SrAg6Zn6 in C2/m, No. 12, neutral Ag_i center, 26-atom host supercell, chemical potentials taken from the elemental phases by GAM (remark: doubtful: it includes the strain energy of another functional's geometry) → formation energy E_f 3.48 eV
Mg6YAg4 in P-6m2, neutral Mg vacancy (4-fold site), 33-atom cell, from the pure elements by GAM → formation energy E_f 0.66 eV